Crystal & Symmetry & Functional & Mean interband ε2 from 800 to 2500 nm \\
\hline
HfRhIrGa & I-4m2 & DFT (r2SCAN) & 11 \\
YAgBi2 & P4/nmm & r²SCAN+rVV10 & 22 \\
Ba2PtAu6Zn & C2/m & DFT (r2SCAN) & 27 \\
La4PdTe3 & Cmmm & r²SCAN+rVV10 & 17 \\
YGaGe & I41md & DFT (r2SCAN) & 39 \\
ZrSn2 & P6222 & DFT (r2SCAN) & 29 \\
Nb2IrZn & Pmmm & DFT (r2SCAN) & 39 \\
TiSiAs & P4/nmm & DFT (r2SCAN) & 15 \\